According to r2SCAN+rVV10, boron fluoride oxide [Pmc21] has a net magnetic moment μ of 0.00 μB/atom. At the r2SCAN+rVV10 level, Co2(CN2)3 [C2/m] shows a net magnetic moment μ of 0.00 μB/atom. According to r2SCAN+rVV10, Cs6AgSbTe [P-6] has a net magnetic moment μ of 0.00 μB/atom. According to DFT (r2SCAN), Li2CaSi [P63/mmc] has a net magnetic moment μ of 0.00 μB/atom. At the DFT (r2SCAN) level, Cs5BiO5 [Cm] shows a net magnetic moment μ of 0.00 μB/atom. At the DFT (r2SCAN) level, CsVSe2 [P-1] shows a net magnetic moment μ of 0.00 μB/atom. At the DFT (r2SCAN) level, CaHg(CO3)2 [R-3] shows a net magnetic moment μ of 0.00 μB/atom. According to r2SCAN+U, V4O7F [Cm] has a net magnetic moment μ of 0.42 μB/atom. According to DFT (r2SCAN), TlCdVO4 [Cm] has a net magnetic moment μ of 0.00 μB/atom. At the DFT (PBE) level, ordered RbBr0.5Cl0.5 [R-3m] shows a net magnetic moment μ of 0.00 μB/atom. At the DFT (r2SCAN) level, RbPdAuCl4 [P4/mmm] shows a net magnetic moment μ of 0.00 μB/atom. At the r2SCANh level, pyrite-type zinc diselenide [Pa-3] shows a net magnetic moment μ of 0.00 μB/atom. At the DFT (r2SCAN) level, cupric metaphosphate [I-42d] (remark: the magnetic order is undecided) shows a net magnetic moment μ of 0.11 μB/atom. According to r2SCAN+rVV10, Bi2ScO4Cl [P4/mmm] has a net magnetic moment μ of 0.00 μB/atom. According to hybrid DFT (HSE06), Rb2PtAs2 [Cmcm] has a net magnetic moment μ of 0.25 μB/atom. At the DFT (r2SCAN) level, Li5MnN4 [Pmmn] shows a net magnetic moment μ of 0.00 μB/atom. According to DFT (PBEsol), Sm5MgBi3 [P63/mcm] (remark: 4f moments left out) has a net magnetic moment μ of 0.00 μB/atom. According to r2SCAN+rVV10, Cs2NaAlBi2 [Ibam] has a net magnetic moment μ of 0.00 μB/atom. At the DFT (r2SCAN) level, KZn2(BO3)Br2 [R32] shows a net magnetic moment μ of 0.00 μB/atom. According to DFT (PBE), ScFe2Ge2 [I4/mmm] has a net magnetic moment μ of 0.00 μB/atom. According to DFT (r2SCAN), A15 V3Sb [Pm-3n] has a net magnetic moment μ of 0.00 μB/atom. At the DFT (r2SCAN) level, Na2SrRu12O24 [I4/m] shows a net magnetic moment μ of 0.08 μB/atom. At the r2SCAN+rVV10 level, SrGaCl [P-3m1] shows a net magnetic moment μ of 0.00 μB/atom. According to DFT (r2SCAN), CsTl2LuF6 [R3] has a net magnetic moment μ of 0.00 μB/atom. At the r2SCAN+rVV10 level, copper(II) chloroaluminate [C2/m] (remark: the magnetic order is undecided) shows a net magnetic moment μ of 0.09 μB/atom. At the DFT (PBE) level, NpGeO4 [I41/amd] shows a net magnetic moment μ of 0.50 μB/atom. At the DFT (r2SCAN) level, Pa2Au2In [P4/mbm] shows a net magnetic moment μ of 0.00 μB/atom. At the DFT (PBE) level, CaLaRu4 [F-43m] shows a net magnetic moment μ of 0.23 μB/atom. At the r2SCAN+rVV10 level, Cs2TlIO6 [Fm-3m] shows a net magnetic moment μ of 0.00 μB/atom. At the DFT (r2SCAN) level, RhPtBe2 [Fm-3m] shows a net magnetic moment μ of 0.00 μB/atom. According to DFT (PBE), K2UTe3 [C2/m] has a net magnetic moment μ of 0.00 μB/atom. At the DFT (r2SCAN) level, Fe3CoRh2Si2 [P-4m2] shows a net magnetic moment μ of 1.38 μB/atom.